## non-crystalline HfO₂ with 6.7 surface OH groups per square nanometer, reaction [C2H3O2]* + HfCp2Me2 → Me* + [C2H3O2]Hf(C5H5)2Me* (HfCp2Me2 = bis(cyclopentadienyl)dimethylhafnium) at a full inhibitor layer of acetic acid (bound by AcOH + OH* → C2H3O2* + H2O; 6.7 per nm²), 1.19 nm² supercell
HSE06-D3(BJ)//r2SCAN+rVV10 results
remark: not checked against measurements; one patch of a glass that a learned potential made
final-state energy with products adsorbed, relative to reactants at infinite separation: 0.96 eV

## alpha-PbO₂-type polymorph of TiO₂ with 1 boron and 1 tantalum co-substituted for titanium in every 8 formula units, lowest-energy configuration found, zero stress
HSE06 on r2SCAN+rVV10 geometries results
remark: the same calculation in r2SCAN+rVV10 missed its lab check; these methods wrongly put other TiO2 phases below rutile; the α-PbO2-type cell's phonons weren't tested
total energy with respect to the rutile phase: 18.5 meV per formula unit

## HCl adsorbed on InP(100)-(2×2), ending in P dimers with one H each, coverage 0.72 per nm², intact
rev-vdW-DF2//r2SCAN+rVV10 results
remark: not checked against measurements
adsorption energy (negative if bound): -0.37 eV

## 2H-MoTe₂ (P6₃/mmc), point defect Si_Mo, using elemental reference phases for the atomic chemical potentials
r2SCAN+rVV10 with HSE06 band edges results
remark: not checked against measurements
energy of defect formation with the Fermi level at the gap centre: 2.84 eV
energetically most favorable charge state, Fermi level halfway between VBM and CBM: 0.00 e

## an isolated pair of neutral He and Cs atoms, lowest electronic state found, relative to the separate atoms
scalar-relativistic MP2 results
remark: not checked against measurements
interaction energy ΔE_int at 0.9 Å: 48.01 eV
interaction energy ΔE_int at 1 Å: 33.52 eV
interaction energy ΔE_int at 1.1 Å: 24.10 eV
interaction energy ΔE_int at 1.2 Å: 17.64 eV
interaction energy ΔE_int at 1.3 Å: 13.02 eV
interaction energy ΔE_int at 1.4 Å: 9.601 eV

## the aqueous reaction HCl + InCl2(NH2)(H2O) → NH3 + InCl3(H2O), undissociated molecules at 1 mol/L in pure water, no explicit solvent
ωB97M-V/C-PCM//B3LYP-D4 results
remark: checked against only a few measurements
Gibbs free energy of reaction at 25 °C: -32.3 kJ mol⁻¹

## Ti₃AlC(001)/a-HfO₂/Ti₃AlC(001) stack, Hf atom (bonded to 5 O at 2.05 to 2.26 Å, 1 Al at 3.07 Å and 1 Ti at 3.16 Å; 2.1 Å into the amorphous HfO2 from the electrode's outer plane) in a stack
PBEsol ΔSCF on r2SCAN geometries results
remark: atoms' shifts narrowly missed their lab check; one small model of the interface; the stack's own moments are left out; a final state screened by an electron from the metal, up to 1 eV under the poorly screened one; the oxide's binding energies are probably too high
Hf 4f binding energy relative to gas-phase HfF₄ (solid referenced to the Fermi level, gas to the vacuum level): -9.64 eV

## Hf(NEtMe)4 adsorbed on W(110), with half a layer of O in threefold hollows (2×1), coverage 0.59 × 10¹⁴ cm⁻², molecular state
r2SCAN+rVV10 results
remark: not checked against measurements; partly dissociated, with a bond stretched by over 18%; at best metastable, as a reacted form is lower in r2SCAN+rVV10
adsorption energy (negative if bound): -2.63 eV

## gaseous GaH2I, name: dihydridoiodogallium
ωB97M-V without VV10//ωB97X-D3(BJ) results
remark: not checked against measurements
α_iso (static, electronic): 9.84 Å³

## gas-phase reaction ZrCl3(NHiPr) → ZrCl3 + NHiPr
PBE0-D3(BJ) results
remark: not checked against measurements
bond dissociation enthalpy, ΔH_298: 393.1 kJ mol⁻¹
entropy change of the reaction at 298 K and 1 bar: 186 J/(mol K)

## gas-phase reaction Ni(tmeda)Cl2 → Ni(tmeda)Cl + Cl, tmeda: tetramethylethylenediamine
rev-vdW-DF2//PBE0-D3(BJ) results
remark: not checked against measurements
ΔH_298K of reaction: 311.7 kJ mol⁻¹

## a free-standing (111) film of 3 cation layers cut from brookite (Pbca) TiO2, indexed on a 9.2 × 5.4 × 5.1 Å cell, bare
r2SCAN+rVV10 results
remark: not checked against measurements
mean bond length in cation plane 1 from each surface, averaged over both sides: 1.898 Å
mean bond length in cation plane 2 from each surface, averaged over both sides: 1.936 Å

## a-In-Zn-O (cation ratio In:Zn = 1:3), Zn atom (bonded to 4 O at 1.93 to 1.98 Å) (the higher in coupling of 2 such), non-defective cell, melt-quench realization 2
LAK on r2SCAN geometries results
remark: such values missed their lab check; a learned potential made the glass
⁶⁷Zn quadrupolar coupling constant C_Q: 8.2 MHz

## an adlayer of atomic Zn on Rh(111), 1.01 nm² cell
optB88-vdW//rev-vdW-DF2 results
remark: not checked against measurements
average adsorption energy per adsorbate at a coverage of 1.0 nm⁻² (negative if bound): -1.65 eV
average adsorption energy per adsorbate at a coverage of 15.9 nm⁻² (negative if bound): -1.86 eV
average adsorption energy per adsorbate at a coverage of 18.9 nm⁻² (negative if bound): -1.55 eV

## amorphous InGaZnO4 (cooled at 3 K/ps), O atom (bonded to 1 In, 1 Ga and 2 Zn; 3.57 Å from the defect) at an O vacancy (charge 0; the missing O was bonded to 1 In, 1 Ga and 2 Zn; nearest metals Zn at 1.4 Å, Zn at 1.7 Å, In at 2.3 Å, Ga at 2.7 Å and Ga at 3.1 Å)
HSE06 on r2SCAN geometries results
remark: such values missed their lab check; a learned potential made the glass; includes a lasting rearrangement of the glass
¹⁷O quadrupolar coupling constant C_Q: -4.15 MHz

## missing O atom near the interface of amorphous Al₂O₃ with amorphous In₃GaZn₂O₈, 5.2 Å deep in the a-Al₂O₃ layer measured from interface 2, bonded to 3 Al
r2SCAN meta-GGA results
remark: one site in one model; one charge is only metastable; the glass itself may hold the carrier; the same calculation in HSE06 missed its lab check
defect level (+1/0) above E_V of a-In₃GaZn₂O₈: 2.10 eV

## SiCl₂I₂ adsorbed on C49 TiSi₂(021) with Si termination (a < c < b setting)
detailed balance with unit sticking on r2SCAN+rVV10//rev-vdW-DF2 results
remark: the same calculation in rev-vdW-DF2 missed its lab check on binding energies
log10(k_des/s⁻¹) at 200 °C: 12.1
log10(k_des/s⁻¹) at 300 °C: 12.9
log10(k_des/s⁻¹) at 400 °C: 13.3

## Sn(OMe)4 adsorbed on hydroxylated α-Al2O3(0001), with 15.3 bridging OH per nm², coverage 0.73 × 10¹⁴ cm⁻², molecular state
RPBE-D3//r2SCAN+rVV10 results
remark: not checked against measurements
adsorption energy (negative if bound): -1.72 eV

## amorphous In-Ga-Zn oxide (In:Ga:Zn = 3:2:1), O atom (bonded to 3 In and 1 Zn at 1.93 to 2.30 Å), defect-free, quenched sample 1
r2SCAN with semicore states results
remark: such values missed their lab check; a learned potential made the glass; the sign means little, as η is near 1
¹⁷O quadrupolar coupling constant C_Q: -2.07 MHz

## a-Si₃N₄ with 4.3 NH₂/nm² and 4.3 NH/nm², inhibitor layer of (3-aminopropyl)triethoxysilane (bound by APTES → SiC9H22NO3* + H*, opening a bond of the surface), 1.16 nm² supercell
rev-vdW-DF2//r2SCAN+rVV10 results
remark: r2SCAN+rVV10 missed its lab check on layers' densities and losses; one patch of a glass that a learned potential made; sensitive to the site; the slab has a lower form; this layer may not form
reaction energy per added molecule from 0 to 0.9 per nm²: -1.39 eV
reaction energy per added molecule from 0.9 to 1.7 per nm²: -1.67 eV
reaction energy per added molecule from 1.7 to 2.6 per nm²: -0.73 eV

## hydroxylated monoclinic ZrO₂ (1̄11) surface with a bridging OH density of 4.5 nm⁻², tetrakis(dimethylamido)hafnium adsorbed on a full inhibitor layer of aniline (bound by aniline + OH* → C6H6N* + H2O; 2.3 per nm²), 1.33 nm² supercell
HSE06-D3(BJ)//r2SCAN+rVV10 results
remark: not checked against measurements; it binds more strongly between the inhibitors
energy of molecular adsorption, with negative values meaning bound: -1.13 eV

## ordered Ge₀.₂₅Si₀.₇₅ (P4̄m2), point defect Na_Ge, ordered alloy
r2SCAN meta-GGA results
remark: the spin is unsure
unpaired electron count at charge +1: 2
unpaired electron count at charge 0: 1
μ_Na in the PAW sphere at defect charge state q = +1: 0.02 μ_B
μ_Na in the PAW sphere at defect charge state q = 0: 0.01 μ_B

## hydrogen-terminated Si(110) surface, reaction BH3(g) + H* → BH2* + H2(g) (exchange with a surface group; the two bonds swap partners) at a surface Si atom, 1.25 nm² surface cell
RPBE//r2SCAN+rVV10 results
remark: not checked against measurements; a higher saddle may lie on the way; no saddle was found
barrier height referenced to the adsorbed state: 0.64 eV

## dissociation of TeOF₄ into TeOF₃ and F in the gas phase
PBE0-D3(BJ)//ωB97X-D3(BJ) results
remark: not checked against measurements
0 K bond dissociation energy: 2.95 eV